DFT results

Crystal & Symmetry & Case & Method & E$_{vac}$ − E$_{CBM}$ [eV] \\
\hline
NbRbCl$_{6}$ & R$\bar{3}$ & (11$\bar{2}$0) slab, 14.1 Å thick & MS0 & 5.23 \\